crystal & space group & functional & average distance between Rb and its 10 nearest neighbours [Å] \\
\hline
orthorhombic RbTl$_3$Ga$_4$Se$_4$Te$_4$ & No. 21 & PBEsol & 3.481 \\